Computed values

When rupture of the Si-N bond of Si(OH)F$_{2}$-NHSiH$_{3}$ (cluster model of silicon nitride) in aqueous solution by the anion HO$_{2}$⁻ with its O-O bond kept (3 further explicit waters, etchant at 1 mol/L, associative path) is calculated with PBE0-D3(BJ)/SMD//B3LYP-D4 (remark: this method missed its lab check), the Gibbs free energy of the product complex relative to the separated reactants at 25 °C is -52.4 kJ/mol.
When the ligand transfer F* + AlCl3 → Cl* + AlFCl2, which hands Cl to a top Zn atom (originally bonded to 5 F) on ZnF2(110) (1.65 nm² cell) is calculated with HSE06-D3(BJ)//r²SCAN+rVV10 (remark: not checked against measurements), the energy of adsorption before the reaction step (negative if bound) is -2.73 eV and the energy change of reaction, separated reactants to products after desorption is -0.45 eV.
We ran r2SCAN on an O atom (bonded to 1 In, 1 Ga and 1 Zn; 2.74 Å from the defect) at an O vacancy holding one H (charge -1; as H on metal; the missing O was bonded to 1 In, 1 Ga and 1 Zn; nearest metals Zn at 1.5 Å, In at 2.1 Å, Ga at 2.5 Å, Zn at 3.3 Å and Zn at 3.4 Å) in amorphous In-Ga-Zn oxide (In:Ga:Zn = 5:1:3) (remark: such values missed their lab check; a learned potential made the glass; it may ionize in a larger cell; metals trap two of the electrons, and in HSE06 such forms are almost never as stable as charge +1) and found that its C_Q (e²qQ/h) of ¹⁷O is 4.53 MHz and its EFG asymmetry parameter η is 0.76.
We ran ωB97M-V//ωB97X-D3(BJ) on the vapor-phase conversion of WO(CH$_{3}$)$_{3}$Cl and Al(CH$_{3}$)$_{3}$ into WO(CH$_{3}$)$_{4}$ and Al(CH$_{3}$)$_{2}$Cl by exchange of ligands and found that its κ$_{Eck}$ at 100 °C for the highest-lying TS is 1, its κ$_{Eck}$ at 200 °C for the highest-lying TS is 1, its κ$_{Eck}$ at 300 °C for the highest-lying TS is 1 and its κ$_{Eck}$ at 400 °C for the highest-lying TS is 1.
When the reaction S-S + HBr → S-Br + H-S of one molecule with one S-S bond in GeS$_{2}$ (amorphous) (at one 2.06 Å bond picked as typical, with the attacked S bonded to 1 S and 1 Ge, and the leaving S to 1 S and 1 Ge at an angle of 94° to the bond) is calculated with r²SCAN+rVV10 (remark: this method missed its lab check on reaction energies; a learned potential made the glass), the reaction energy relative to the gas-phase molecule and the pristine glass (negative = exothermic) is 0.11 eV.
We ran optB86b-vdW on r²SCAN geometries on dissolved Zr in AuAl2 [Fm-3m] (rich limits set by the pure elements or spontaneous vacancies, ignoring other compounds) (remark: the same calculation in r2SCAN missed its lab check) and found that its equilibrium activation energy for diffusion by the Al vacancy mechanism, relative to its most stable site (Au-rich limit) is 1.76 eV and its equilibrium activation energy Q for diffusion via Al vacancies in the Al-rich limit, measured from its lowest-energy site is 2.42 eV.
We ran HSE06 (partly with r²SCAN force constants) + T-matrix and Boltzmann transport on La on B's site in zinc-blende BP [F-43m] (charge +1, 1 unpaired electron, La relaxed off the site, no free-carrier scattering, 1e20 defects/cm³) (remark: the same calculation in r2SCAN missed its lab check on dopants that give free carriers; leaves out scattering by the defect's spin or reorientation; rough, as its electronic state depends on the k-points) and found that its reduction in lattice thermal conductivity at 300 K is 83 % and its increase in inverse thermal conductivity at 300 K is 8.9 m K/kW.
We ran r2SCAN on an O atom (bonded to 1 In and 2 Ga; 3.93 Å from the defect) at an O vacancy (charge 0; the missing O was bonded to 1 In and 2 Ga; nearest metals Ga at 1.4 Å, In at 2.0 Å, Ga at 2.7 Å, Ga at 2.9 Å and Ga at 3.3 Å) in amorphous In-Ga oxide (In:Ga = 1:5) (remark: such values missed their lab check; a learned potential made the glass) and found that its C_Q (e²qQ/h) of ¹⁷O is 5.84 MHz and its EFG asymmetry parameter η is 0.73.
We ran HSE06 on r²SCAN geometries on interstitial Zn at the core of the 30° Shockley partial dislocation with As core atoms in AlAs [F$\bar{4}$3m, no. 216] (Burgers vector 1/6⟨112⟩, line along ⟨110⟩, glide plane (111), core structure: glide set, with its core atoms paired along the line, one defect per 16.1 Å of line) (remark: the same calculation in r2SCAN missed its lab check in Si) and found that its binding energy to the dislocation (positive = attractive) for a mid-gap Fermi level, charge state 0 at the core and +2 in the bulk is 2.20 eV and its dislocation binding energy of the defect with charge 0, positive if attractive is 2.78 eV.
We ran DD-PBE0 on HSE06 geometries on a nearest-neighbor N$_\text{O}$–Ba$_\text{Hf}$ pair in baddeleyite-type HfO$_{2}$ (charge +2, spin 1/2, on the O site with 3 Hf at a mean 2.08 Å, about C1 symmetry) and found that its summed spin population Σρ(Ba) is 0.00 electrons, its summed spin population Σρ(Hf) is 0.03 electrons, its summed spin population Σρ(N) is 0.62 electrons and its summed spin population Σρ(O) is 0.35 electrons.
When the etch step *NH2 + *NH → *N + NH3(g) (NH3 forming from NH2 and a neighbouring NH; once the site has reacted with 3 HCl) on pristine ZrN(100) surface (1.36 nm² cell) is calculated with rev-vdW-DF2//r²SCAN+rVV10 (remark: not checked against measurements; its electronic state is in doubt), the energy of the desorbed gaseous product relative to its adsorbed state is 1.29 eV.
We ran DD-RSH-CAM on a Ru$_\text{Al}$ center in ordered Ga$_{0.25}$Al$_{0.75}$P [P$\bar{4}$3m, no. 215] (an ordered alloy) and found that its minimum Ru–P interatomic distance in charge state +1 is 2.27 Å, its off-center distance of the Ru dopant, charge state +1 is 0.02 Å, its minimum Ru–P interatomic distance in charge state 0 is 2.29 Å, its off-center distance of the Ru dopant, charge state 0 is 0.09 Å, its minimum Ru–P interatomic distance in charge state -1 is 2.33 Å and its off-center distance of the Ru dopant, charge state -1 is 0.00 Å.
We ran B3LYP-D4/C-PCM on the second transition state in the aqueous cleavage of the Si-N bond of Si(CH$_{3}$)$_{2}$(NH$_{2}$)-NHSiH$_{3}$ (a cluster model of SiCN) by HF$_{2}$⁻ with NH$_{4}$⁺ (3 further explicit waters, etchant at 1 mol/L, its parts already together, associative path; at this point: H transfer) and found that its r(Si–N_leaving) is 1.825 Å and its magnitude of the imaginary wavenumber is 1026 1/cm.
When the band of the symmetric C-H stretch of CH3 bonded to Si (3 modes per cell) at the reacting site before the step O-SiMe3* + ZnEt2 → O-ZnEt* + SiMe3Et (earlier: SiMe3(NMe2) binds at O-H and loses NMe2 as HNMe2) on hydroxylated α-Al$_{2}$O$_{3}$(0001) with a bridging OH density of 15.3 nm⁻² (1.4 nm² cell) is calculated with rev-vdW-DF2 (remark: such values missed their lab check in r2SCAN+rVV10), the intensity-weighted mean harmonic frequency is 2922 1/cm.
When the reactant complex of the gas-phase abstraction Cu(dmap)2 + OH → Cu(CH3N(CH2)CH2CH(CH3)O)(dmap) + H2O (singlet; dmap: 1-dimethylamino-2-propoxide) is calculated with PW6B95-D3(BJ)//ωB97X-D3(BJ) (remark: not checked against measurements), the relative enthalpy at 298 K (vs. separated reactants) is -94.4 kJ/mol.
We ran LAK on r²SCAN geometries on an O atom (bonded to 3 Ga; 2.74 Å from the defect) at interstitial H (charge -1; as a hydroxyl; nearest metals Ga at 2.4 Å, Ga at 2.7 Å, Ga at 2.7 Å, Zn at 2.7 Å and Zn at 2.7 Å) in a-InGaZnO (In:Ga:Zn = 1:3:2) (remark: such values missed their lab check; a learned potential made the glass; metals trap two of the electrons, and in HSE06 such forms are almost never as stable as charge +1; includes a lasting rearrangement of the glass) and found that its C_Q (e²qQ/h) of ¹⁷O is 6.09 MHz.
When diffusion of the Si self-interstitial along the (114)[1-10] symmetric tilt grain boundary in C11b WSi2 is calculated with PBEsol (remark: not checked against measurements), the segregation energy relative to the same defect in bulk WSi$_{2}$ (negative = favourable) is -3.67 eV.
When gaseous Mn(CF3)(CO)5 (name: pentacarbonyl(trifluoromethyl)manganese) is calculated with PBE0-D3(BJ)//ωB97X-D3(BJ) (remark: not checked against measurements; the double hybrid and the other functionals disagree), the vertical ionization potential is 9.22 eV and the adiabatic ionization potential is 8.85 eV.
We ran r2SCAN on tantalum segregated at the Rh(111)∥N-terminated wz-AlN(000$\bar{1}$) coincidence interface (one solute atom per 0.75 nm², matched at 4:3 surface cells, rotated by 30°, AlN strained by -0.1% and -0.1%) (remark: this method missed its lab check; an idealized interface, with no sites tried inside the AlN; includes a transfer of charge that parted faces wouldn't have) and found that its change in Griffith work of interfacial separation per solute atom (Rice-Wang, negative if embrittling), solute on the AlN fracture surface is -0.62 eV and its solute effect on work of separation, ΔW$_{sep}$ per unit area, solute on the AlN cleavage surface is -0.13 J/m².
When CHCHCHCCHCH* + O* → CHCHCCHCHC* + OH* on Rh(100) is calculated with harmonic transition-state theory on optB88-vdW//rev-vdW-DF2 (remark: the same calculation in rev-vdW-DF2 missed its lab check on barriers), the log10 of the forward rate constant in s⁻¹ at 200 °C, per site at unit coverages is 6.2, the log10 of the forward rate constant in s⁻¹ at 300 °C, per site at unit coverages is 7.3, the log10 of the forward rate constant in s⁻¹ at 400 °C, per site at unit coverages is 8.0 and the log10(k$_{rev}$/s⁻¹) at 300 °C, per site at unit coverages is 6.2.
We ran r²SCAN+rVV10 on the reaction Y-O + HCl → Y-Cl + H-O of one molecule with one Y-O bond in Y$_{2}$O$_{3}$ (amorphous) (at one 2.22 Å bond picked as typical, with the attacked Y bonded to 6 O, and the leaving O to 4 Y at angles of 104°, 106° and 135° to the bond, in the product) (remark: a learned potential made the glass; other bonds change too; the molecule falls apart with no barrier; the attacked bond doesn't fully break) and found that its net charge on the attacked Y by Bader partitioning is 2.20 e, its Bader effective charge of the departing O atom is -1.40 e, its partial charge (Bader) on the molecule's Cl is -0.78 e and its QTAIM charge of the transferred H atom is 0.59 e.
We ran PBEsol on a lone C ad-atom on Zn(0001) (remark: not checked against measurements; the adatom is partly embedded, or the surface buckles under it) and found that its E$_{ads}$ (vs. isolated atom, negative = bound) is -5.000 eV.
When vanadium replacing silicon complexed with scandium replacing silicon in 4H-SiC (4H polytype, charge +1, spin 1/2, on the quasi-cubic site of Si and the quasi-cubic site of Si, about C1 symmetry, nucleus: Sc with 5 C at 2.08 to 2.94 Å, part of the defect, 2.17 Å from the atom with the most spin) is calculated with DD-PBE0 on HSE06 geometries (remark: transition-metal guests' couplings missed their lab check), the scandium-45 isotropic hyperfine constant is 46.4 MHz and the axial ⁴⁵Sc HFC parameter b (A$_{∥}$ = A$_{iso}$ + 2b) is 28.0 MHz.
When the band of the twist of NH2 bonded to Hf and Si (the higher in wavenumber of 2 such; one mode per cell) at the reacting site after the step N-H* + N-HfCl3* → (N)2HfCl2* + HCl (earlier: HfCl4 binds at N-H and loses Cl as HCl) on NH$_{2}$/NH-terminated β-Si$_{3}$N$_{4}$(0001) (6.0 NH$_{2}$ nm⁻², 6.0 NH nm⁻²) (1.5 nm² cell) is calculated with r²SCAN+rVV10 (remark: not checked against measurements; the product may have lower forms), the per-cell infrared absorption intensity for light polarized normal to the surface is 7.7 km/mol.
We ran r²SCAN+rVV10 on the reaction C(CH3)3* → H* + CH2C(CH3)2(g) (β-hydride elimination; the group's β H atom goes to the In atom that bore the alkyl) at two bonded surface atoms (In-C(CH3)3 and bare P) on otherwise clean A-face InP(111) in the 2×2 reconstruction (1.80 nm² cell) (remark: the saddle covers only part of the step) and found that its TS distance between the H and In atoms that become bonded is 1.84 Å, its d(C–H) at the TS (bond cleaved) is 1.83 Å, its transition-state interatomic distance of the In–C bond broken in the reaction, smaller of two values is 3.65 Å, its TS bond length of the longer of the two In–C bonds that are cleaved is 4.13 Å and its lower bound on the imaginary frequency of the transition state is 724 1/cm.
When an O atom (bonded to 1 In and 3 Ga at 1.84 to 2.61 Å) in a-InGaZnO (In:Ga:Zn = 1:4:1) (defect-free, quenched sample 6) is calculated with HSE06 on r²SCAN geometries (remark: such values missed their lab check; a learned potential made the glass), the C_Q (e²qQ/h) of ¹⁷O is 3.34 MHz.
We ran PBEsol ΔSCF on HSE06 geometries on a Si atom (bonded to 4 N at 1.70 to 1.87 Å; 3.1 Å from the defect's centre; 2.3 Å into the amorphous Si3N4 from the interface at the Ga face (0001) of GaN) at an N dangling bond (backed by two Si) (charge +1; 3.6 Å into the amorphous Si3N4 from the interface at the Ga face (0001) of GaN) in a stack of Si3N4 on the polar faces of GaN (remark: atoms' shifts narrowly missed their lab check; one small model of the interface; the frozen core made Si's shifts 12% too large in test molecules) and found that its Si 2p binding energy shift relative to the average inside the defect-free amorphous Si$_{3}$N$_{4}$ is 0.50 eV, its initial-state part of ΔE$_{B}$(Si 2p) w.r.t. the mean E$_{B}$ of interior sites in amorphous Si$_{3}$N$_{4}$ with the defect absent is 0.54 eV and its Si 2p CLS, screening part (ref. mean line inside defect-free a-Si$_{3}$N$_{4}$) is -0.04 eV.
When an O atom (bonded to 3 Ga and 1 Zn at 1.86 to 2.24 Å) in amorphous In-Ga-Zn oxide (In:Ga:Zn = 1:2:1) (defect-free, quenched sample 7) is calculated with r2SCAN (remark: such values missed their lab check; a learned potential made the glass), the C_Q (e²qQ/h) of ¹⁷O is 3.41 MHz and the EFG asymmetry parameter η is 0.22.
When H_i near the HfO$_{2}$/InP(001) interface with In termination (1.3 Å into the InP from interface 2, the lower cation-terminated (001) face of InP against HfO2, bonded to 1 O at charge +1, bonded to 1 Hf + 1 In at charge -1) is calculated with HSE06 (remark: one site in one model; shallow levels aren't counted; its depth differs with its charge), the charge state stable throughout the band gap of InP is 1 e.
When Al on the Mo site at the (112)[1$\bar{1}$0] symmetric tilt grain boundary in C11b MoSi$_{2}$ (one solute atom per 0.82 nm²) is calculated with RPBE (remark: not checked against measurements), the minimum segregation energy over all sites, relative to a substitutional site in bulk MoSi$_{2}$ (negative if bound) is -1.13 eV.
When an O vacancy with added S near the interface of HfO2/SiO2 on Si0.75Ge0.25(001) strained to Si (0.1 Å into the amorphous SiO2 from interface 1, the upper (001) face of Si0.75Ge0.25 against SiO2) is calculated with TASK (remark: one site in one model; shallow levels aren't counted), the charge state stable throughout the band gap of Si$_{0.75}$Ge$_{0.25}$ is 0.00 e.
When the entrance-channel complex of the gas-phase GaH$_{2}$(C$_{2}$H$_{5}$) + AlH$_{3}$ → GaH$_{3}$ + AlH$_{2}$(C$_{2}$H$_{5}$) exchange reaction (singlet) is calculated with ωB97X-D3(BJ), the ΔS with respect to the free reactants at 298 K and 1 bar is -156.8 J/(mol K), the r(Ga–Al) for the extra bond linking the two reactants is 2.58 Å, the MBO of the extra Ga–Al bond between the two reactants is 0.36, the r(H–Al) for the extra bond linking the two reactants is 1.74 Å, the MBO of the extra H–Al bond between the two reactants is 0.50 and the Hirshfeld group charge Q of the atoms originating from the first reactant is 0.05 e.